Calculated properties

We ran DFT (PBE) on Cd2ZnSe3 (I4/mmm) (on the lattice of Eu2ZnSe3) and found that its mean distance to the nearest neighbour is 2.687 Å and its mean distance from the Cd site to its 6 nearest neighbours is 3.058 Å.